DFT results

| compound | case | method | remark | result |
|---|---|---|---|---|
| bare NiAl(110) surface | O atom (in CO; bonded to C) of reacted Cr(CO)6 (split into C5CrO5 (on Al and Ni) and CO (on Ni)), adsorption density 1.08 nm⁻² | PBEsol ΔSCF on r2SCAN+rVV10 geometries | not checked against measurements; other products may be lower | ΔBE(O 1s) vs. O bonded to C in Cr(CO)6(g) (adsorbate-free surface work function Φ added) -2.72 eV |
| Si(100)-(2×1), with one OH and one H on each dimer, and every OH on the same side of the row | O atom (in O3Ru; bonded to Ru, and to 2 Si of the surface; one of 2 alike) of reacted RuO4 (split into O2Ru (on Si) and 2 × O (on Si)), coverage 0.85 per nm² | r2SCAN ΔSCF on r2SCAN+rVV10 geometries | not checked against measurements; other products may be lower | O 1s binding energy shift relative to O bonded to Ru in gas-phase RuO4 -3.33 eV; O 1s BE shift, initial-state part (reference: O bonded to Ru in gas-phase RuO4) -1.79 eV; electronic relaxation part of the oxygen 1s XPS shift, referenced to O attached to Ru in RuO4 vapour -1.54 eV |
| N-incorporated SiO2 on the polar surfaces of 4H-SiC | O atom (bonded to 1 H at 1.03 Å and 1 Si at 1.58 Å with an angle of 126°; bonded to the added H; 1.5 Å into the amorphous SiO2 from the interface at the C face (000-1) of 4H-SiC) at interstitial H (charge -1; 0.7 Å into the amorphous SiO2 from the interface at the C face (000-1) of 4H-SiC) in a stack | HSE06 ΔSCF | atoms' shifts narrowly missed their lab check; one small model of the interface; the H stays a proton, with its electrons on the stack's own atoms | ΔEB(O 1s) relative to the same atom in the defect-free system -1.74 eV |
| Al2O3 on InP(001) with In termination | O atom (bonded to 3 Al at 1.78 to 1.94 Å; 6.0 Å into the amorphous Al2O3 from the interface) in a stack | PBEsol ΔSCF on HSE06 geometries | atoms' shifts narrowly missed their lab check; one small model of the interface | O 1s chemical shift from the average binding energy in the bulk-like region of the amorphous Al2O3 0.55 eV; initial-state shift ΔEB of the O 1s level relative to its mean in the interior of the amorphous Al2O3 0.55 eV; ΔBE(O 1s) from final-state screening (vs. a-Al2O3 interior average) 0.00 eV |